Computed values

| Crystal | Space group | Method | Absorption cross section per unit volume of a small sphere in water from 400 to 700 nm [μm²/μm³] | Absorption cross section per unit volume of a small sphere in water from 700 to 1350 nm [μm²/μm³] |
|---|---|---|---|---|
| AgAu₄ | Immm | DFT-r2SCAN | 35 | 0.76 |
| Y₂CoSn₆ | Cmmm | DFT-r2SCAN | 13 | 5.3 |
| MgPt9In2 | P4/mmm | DFT-r2SCAN | 12 | 4.6 |
| Y₂PtSe | R3̄m | DFT-r2SCAN | 18 | 12 |